r2SCAN meta-GGA run on Cu2Zn4Al intermetallic (Cmmm, orthorhombic) finished: orbital-resolved DOS at EF for Cu 3d (eV⁻¹ per Cu atom) = 0.055, orbital-resolved DOS at EF for Zn 3d (eV⁻¹ per Zn atom) = 0.006, orbital-resolved DOS at EF for Al 3p (eV⁻¹ per Al atom) = 0.24